Simulation summary

- an isolated pair of neutral Be and Mg atoms, lowest electronic state found: scalar-relativistic r²SCAN relative energy E_rel of the second-lowest vs. the lowest electronic configuration found at 1.8 Å 0.72 eV, relative energy E_rel of the second-lowest vs. the lowest electronic configuration found at 2 Å 0.15 eV, relative energy E_rel of the second-lowest vs. the lowest electronic configuration found at 2.2 Å 0.21 eV, relative energy E_rel of the second-lowest vs. the lowest electronic configuration found at 2.4 Å 0.52 eV, relative energy E_rel of the second-lowest vs. the lowest electronic configuration found at 2.6 Å 0.79 eV